{"formula": "amorphous indium gallium zinc oxide with an atomic ratio of In:Ga:Zn = 1:3:2", "case": "Zn atom (neighbours O at 1.84, 1.86 and 2.16 Å; nearest metal Ga at 2.82 Å; 2.75 Å from the defect) at an O vacancy (charge +2; the missing O was bonded to 2 In and 2 Zn; nearest metals In at 2.0 Å, In at 2.2 Å, Zn at 2.7 Å, Zn at 3.2 Å and Zn at 3.7 Å)", "xc": "r²SCAN", "remark": "not checked against measurements; a learned potential made the glass; without the cell's charged background, about 0.2 eV higher per unit of positive charge; with the core hole its sign may differ", "ΔE_B(Zn 1s, initial state) with respect to the pristine-film Zn average [eV]": 1.39, "change in the atom's initial-state Zn 1s binding energy on introducing the defect [eV]": 1.05}
{"formula": "amorphous indium gallium zinc oxide with an atomic ratio of In:Ga:Zn = 1:1:2", "case": "Zn atom (bonded to 4 O; 3.10 Å from the defect) at interstitial H (charge -1; as a hydroxyl; nearest metals Ga at 2.5 Å, In at 2.7 Å, Ga at 2.8 Å, In at 3.0 Å and Zn at 3.1 Å)", "xc": "r²SCAN", "remark": "not checked against measurements; a learned potential made the glass; the structure isn't a minimum in HSE06; metals trap two of the electrons, and in HSE06 such forms are almost never as stable as charge +1; includes a lasting rearrangement of the glass; without the cell's charged background, about 0.2 eV higher per unit of positive charge; with the core hole its sign may differ", "ΔE_B(Zn 1s, initial state) with respect to the pristine-film Zn average [eV]": 0.20, "change in the atom's initial-state Zn 1s binding energy on introducing the defect [eV]": 0.32}
{"formula": "amorphous-phase InGaZnO4", "case": "Zn atom (bonded to 4 O; 3.86 Å from the defect) at interstitial H (charge +1; as a hydroxyl; nearest metals In at 2.4 Å, In at 2.6 Å, Ga at 2.9 Å, In at 3.0 Å and Ga at 3.1 Å)", "xc": "r²SCAN", "remark": "not checked against measurements; a learned potential made the glass; without the cell's charged background, about 0.2 eV higher per unit of positive charge; with the core hole its sign may differ", "ΔE_B(Zn 1s, initial state) with respect to the pristine-film Zn average [eV]": 0.03, "change in the atom's initial-state Zn 1s binding energy on introducing the defect [eV]": 0.02}
{"formula": "amorphous Ga-Zn oxide (Ga:Zn = 1:5)", "case": "Zn atom (bonded to 4 O; 3.22 Å from the defect) at an O vacancy (charge 0; the missing O was bonded to 1 Ga and 2 Zn; nearest metals Ga at 1.6 Å, Zn at 1.6 Å, Zn at 1.7 Å, Zn at 3.2 Å and Ga at 3.3 Å)", "xc": "r²SCAN", "remark": "not checked against measurements; a learned potential made the glass; with the core hole its sign may differ", "ΔE_B(Zn 1s, initial state) with respect to the pristine-film Zn average [eV]": -0.20, "change in the atom's initial-state Zn 1s binding energy on introducing the defect [eV]": 0.09}
{"formula": "amorphous In-Ga-Zn oxide (In:Ga:Zn = 4:2:3)", "case": "Zn atom (bonded to 3 O and 1 H; to 4 O without the defect; 1.75 Å from the defect) at interstitial H (charge -1; as H on metal; nearest metals Zn at 1.7 Å, Zn at 1.8 Å, In at 2.4 Å, In at 3.2 Å and Ga at 3.2 Å)", "xc": "r²SCAN", "remark": "not checked against measurements; a learned potential made the glass; usually not the lowest form at this charge; includes a lasting rearrangement of the glass; without the cell's charged background, about 0.2 eV higher per unit of positive charge; with the core hole its sign may differ", "ΔE_B(Zn 1s, initial state) with respect to the pristine-film Zn average [eV]": 0.76, "change in the atom's initial-state Zn 1s binding energy on introducing the defect [eV]": 0.46}
{"formula": "amorphous In-Ga-Zn oxide (In:Ga:Zn = 1:1:4)", "case": "Zn atom (neighbours O at 1.90, 1.92, 1.99 and 2.13 Å; nearest metal Zn at 2.83 Å; 2.36 Å from the defect) at interstitial H (charge +1; as a hydroxyl; nearest metals Zn at 2.3 Å, Zn at 2.4 Å, Zn at 2.4 Å, Zn at 2.6 Å and Zn at 2.7 Å)", "xc": "r²SCAN", "remark": "not checked against measurements; a learned potential made the glass; includes a lasting rearrangement of the glass; without the cell's charged background, about 0.2 eV higher per unit of positive charge; with the core hole its sign may differ", "ΔE_B(Zn 1s, initial state) with respect to the pristine-film Zn average [eV]": -0.27, "change in the atom's initial-state Zn 1s binding energy on introducing the defect [eV]": -0.20}
{"formula": "amorphous ternary oxide containing gallium and zinc in a mole ratio of 2 to 1", "case": "Zn atom (bonded to 4 O; 3.70 Å from the defect) at interstitial H (charge -1; as H on metal; nearest metals Ga at 1.6 Å, Ga at 2.1 Å, Ga at 2.9 Å, Zn at 3.1 Å and Zn at 3.2 Å)", "xc": "r²SCAN", "remark": "not checked against measurements; a learned potential made the glass; usually not the lowest form at this charge; includes a lasting rearrangement of the glass; without the cell's charged background, about 0.2 eV higher per unit of positive charge; with the core hole its sign may differ", "ΔE_B(Zn 1s, initial state) with respect to the pristine-film Zn average [eV]": -0.37, "change in the atom's initial-state Zn 1s binding energy on introducing the defect [eV]": -0.08}
{"formula": "amorphous ternary oxide containing indium and zinc in a mole ratio of 1 to 3", "case": "Zn atom (bonded to 5 O; to 4 O without the defect; 2.09 Å from the defect) at an O vacancy (charge +2; the missing O was bonded to 1 In and 3 Zn; nearest metals Zn at 2.1 Å, In at 2.2 Å, Zn at 2.3 Å, Zn at 2.4 Å and In at 3.4 Å)", "xc": "r²SCAN", "remark": "not checked against measurements; a learned potential made the glass; includes a lasting rearrangement of the glass; without the cell's charged background, about 0.2 eV higher per unit of positive charge; with the core hole its sign may differ", "ΔE_B(Zn 1s, initial state) with respect to the pristine-film Zn average [eV]": -0.08, "change in the atom's initial-state Zn 1s binding energy on introducing the defect [eV]": 0.16}
{"formula": "amorphous indium gallium zinc oxide with an atomic ratio of In:Ga:Zn = 1:3:6", "case": "Zn atom (bonded to 4 O; 3.75 Å from the defect) at an O vacancy (charge +2; the missing O was bonded to 1 Ga and 3 Zn; nearest metals Zn at 2.1 Å, Ga at 2.3 Å, Zn at 2.5 Å, Zn at 2.6 Å and Zn at 3.1 Å)", "xc": "r²SCAN", "remark": "not checked against measurements; a learned potential made the glass; includes a lasting rearrangement of the glass; without the cell's charged background, about 0.2 eV higher per unit of positive charge; with the core hole its sign may differ", "ΔE_B(Zn 1s, initial state) with respect to the pristine-film Zn average [eV]": 0.38, "change in the atom's initial-state Zn 1s binding energy on introducing the defect [eV]": -0.21}
{"formula": "amorphous In-Ga-Zn oxide (In:Ga:Zn = 5:1:6)", "case": "Zn atom (bonded to 4 O; 3.44 Å from the defect) at interstitial H (charge -1; as H on metal; nearest metals Zn at 1.7 Å, In at 2.0 Å, In at 2.8 Å, In at 3.0 Å and Zn at 3.1 Å)", "xc": "r²SCAN", "remark": "not checked against measurements; a learned potential made the glass; usually not the lowest form at this charge; without the cell's charged background, about 0.2 eV higher per unit of positive charge; with the core hole its sign may differ", "ΔE_B(Zn 1s, initial state) with respect to the pristine-film Zn average [eV]": -0.59, "change in the atom's initial-state Zn 1s binding energy on introducing the defect [eV]": 0.08}
{"formula": "amorphous indium gallium zinc oxide with an atomic ratio of In:Ga:Zn = 3:1:2", "case": "Zn atom (neighbours O at 1.94, 2.03 and 2.03 Å; H at 1.65 Å; nearest metal In at 3.06 Å; 1.65 Å from the defect) at interstitial H (charge -1; as H on metal; nearest metals Zn at 1.7 Å, Zn at 1.7 Å, In at 3.0 Å, In at 3.2 Å and Ga at 3.3 Å)", "xc": "r²SCAN", "remark": "not checked against measurements; a learned potential made the glass; the structure isn't a minimum in HSE06; usually not the lowest form at this charge; includes a lasting rearrangement of the glass; without the cell's charged background, about 0.2 eV higher per unit of positive charge; with the core hole its sign may differ", "ΔE_B(Zn 1s, initial state) with respect to the pristine-film Zn average [eV]": 0.21, "change in the atom's initial-state Zn 1s binding energy on introducing the defect [eV]": -0.10}
{"formula": "amorphous indium gallium zinc oxide with an atomic ratio of In:Ga:Zn = 1:2:1", "case": "Zn atom (bonded to 4 O; 3.41 Å from the defect) at an O vacancy holding one H (charge +1; as H on metal; the missing O was bonded to 1 In, 2 Ga and 1 Zn; nearest metals Zn at 1.9 Å, In at 2.0 Å, Ga at 2.4 Å, Ga at 2.9 Å and Ga at 3.2 Å)", "xc": "r²SCAN", "remark": "not checked against measurements; a learned potential made the glass; includes a lasting rearrangement of the glass; without the cell's charged background, about 0.2 eV higher per unit of positive charge; with the core hole its sign may differ", "ΔE_B(Zn 1s, initial state) with respect to the pristine-film Zn average [eV]": -0.48, "change in the atom's initial-state Zn 1s binding energy on introducing the defect [eV]": -0.04}